Within DFT-PBEsol, Ni3Cu [C2/m, no. 12] is found to have a Cu–neighbour distance averaged over the 12 closest atoms of 2.470 angstrom.